SCAN gives bismuth replacing tin (BiSn) in rhombohedral ordered SnS0.5Te0.5 (R-3m) (1/14 substitution) (remark: doubtful: it relaxed to a cell whose proportions differ from the given one's by over 8%) a calculated maximum gap around the Fermi energy of 0.349 eV and a calculated E_LUMO − E_HOMO of 0.000 eV.